First-principles data

When Cs6PbBr8 (space group R-3) is calculated with r2SCAN+rVV10, the electron mass (in the ab plane) is 2.8 m_e and the electron mass (along c) is 6.5 m_e. When YSc2Al6 (space group P6/mmm, No. 191) is calculated with DFT (r2SCAN), the field gradient Vzz (Al) is 1.95 ×10²¹ V/m², the field gradient's asymmetry (Al) is 0.46, the quadrupole coupling size (Al) is 6.92 MHz and the highest NQR line (Al) is 2.00 MHz. When Na2TiSi4O11·2H2O (space group P42_12, No. 90) is calculated with r2SCAN shifted to the HSE06 gap, the refractive index at long wavelengths is 1.55, the electronic permittivity is 2.40, the refractive index at 589 nm is 1.56, the birefringence at long wavelengths is 0.025, the birefringence at 589 nm is 0.027 and the Abbe number is 56. When the 119Sn Mössbauer spectrum of In16Sn12Bi (space group Cm) is calculated with DFT (r2SCAN), the mean isomer shift against CaSnO3 or SnO2 is 2.58 mm/s.